Computed values

Al₂Ga₃N₃As₂ [C2], under biaxial strain of -3% in the (001) plane; hybrid DFT (HSE06); lattice constant a 10.47 Å; cell parameter along the b axis 4.760 Å; unit-cell edge length c 7.791 Å; calculated density 5.341 g/cc; mean NN distance 2.018 Å; shortest Ga–neighbor distance in the first coordination shell 1.960 Å